Calculated properties

crystal; space group; system; functional; acceptor emission bandwidth at RT [eV]; defect Huang-Rhys factor S
rhombohedral AlO6PaPb2; No. 146; nitrogen atom occupying an oxygen lattice site (N(O)); r2SCAN; 0.53; 15.5
LiBeB5As; Cmce; Ge on As's site; the study of a defect (r²SCAN+rVV10, along one configuration coordinate); 0.42; 9.0
monoclinic Cl2P3Zn; No. 3; silicon atom occupying a phosphorus lattice site (Si(P)); the study of a defect (r²SCAN+rVV10, along one configuration coordinate); 0.38; 12.8
tetragonal AsIZn2; No. 122; lithium atom occupying a zinc lattice site (Li(Zn)); the study of a defect (r²SCAN+rVV10, along one configuration coordinate); 0.38; 20.0